DFT results

[ωB97M-V//ωB97X-D3(BJ)] gaseous GeEtCl, name: chloro(ethyl)germanium (remark: not checked against measurements): vertical ionization energy = 8.83 eV, adiabatic ionization energy = 8.46 eV, vertical electron affinity = 0.80 eV, adiabatic electron affinity = 1.03 eV, anion vertical detachment energy = 1.17 eV
[harmonic transition-state theory on r²SCAN+rVV10//rev-vdW-DF2] dissociation of adsorbed SiClF2 into adsorbed SiClF and F on the Co/Si-terminated CoSi(100) surface (remark: the same calculation in rev-vdW-DF2 missed its lab check on barriers; no saddle was found on the path; the slab's lower magnetic state isn't used): log10 of the forward rate constant in s⁻¹ (200 °C) = 8.1, log10 of the forward rate constant in s⁻¹ (300 °C) = 9.0, log10 of the forward rate constant in s⁻¹ (400 °C) = 9.7
[r²SCAN+rVV10] SiH3Cl adsorbed on the clean NiAl(110) surface, molecularly adsorbed at 1.08 per nm² (remark: this method missed its lab check; partly dissociated, with a bond stretched by over 18%; at best metastable, as a reacted form is lower in r2SCAN+rVV10): adsorption energy (negative if bound) = -1.31 eV
[RPBE//rev-vdW-DF2] reaction Cu(dmap)2* → Cu(CH3N(CH3)CH2C(CH3)O)(dmap)* + H* on Al-terminated θ-CuAl2(001) precovered with 1.6 dmap per nm², 1.83 nm² cell, dmap: 1-dimethylamino-2-propoxide (remark: the layer rearranges into a higher form than its reference, and a lower one may exist): activation barrier from the adsorbed reactant = 1.31 eV, energy of the transition state relative to the gas-phase reactant = 0.28 eV
[scalar-relativistic MP2] pair of neutral Y and W atoms in vacuum, lowest-energy state found, with respect to the isolated atoms (remark: not checked against measurements; lacks spin-orbit coupling, which matters here; less sure, as one determinant describes the pair poorly): interaction energy (2 Å apart) = -1.632 eV, interaction energy (2.2 Å apart) = -1.267 eV
[r²SCAN] cubic SiC (3C, F-43m) with 3.7% of the carbon atoms replaced by indium (1.8×10²¹ cm⁻³), regularly spaced neutral dopants, constrained to the pristine r2SCAN cell, no SO coupling (remark: not checked against measurements): calculated mean energy of the second-lowest majority-spin impurity band in the gap (above the valence band edge) = 1.84 eV, calculated bottom of the second-lowest majority-spin impurity band in the gap (above the valence band edge) = 1.54 eV, calculated top of the second-lowest majority-spin impurity band in the gap (above the valence band edge) = 2.28 eV, filling of the second-lowest majority-spin impurity band in the gap = 88 %, share on In of the second-lowest majority-spin impurity band in the gap = 30 %, share on In's neighbors of the second-lowest majority-spin impurity band in the gap = 25 %
[r²SCAN-D4/SMD//B3LYP-D4] breaking of the germanium–germanium bond in Ge(SiH3)2(OH)-GeH3 (a molecular model of SiGe) by reaction with liquid water, +3 explicit H2O, pure H2O, associative (remark: this method missed its lab check; ωB97M-V's barriers for Ge and SiGe are far above those from measured etch rates): Gibbs energy barrier at 25 °C (largest rise from the reactants or any minimum reached first) = 135.9 kJ/mol, log10 of the Eyring rate per bond in s⁻¹ (25 °C, in pure water) = -11.0
[PBE0-D3(BJ)//ωB97X-D3(BJ)] gas-phase dissociation MoCl5(NHMe) → MoCl5 + NHMe (remark: not checked against measurements): bond dissociation energy at 0 K = 1.40 eV